crystal & symmetry & case & theory & conduction band minimum below the vacuum level [eV] \\
\hline
BaNi$_{2}$(AsO$_{4}$)$_{2}$ & #148 & (01$\bar{1}$5) slab, O-terminated, with O beneath, from the bulk band edges & HSE06 hybrid DFT & 3.52 \\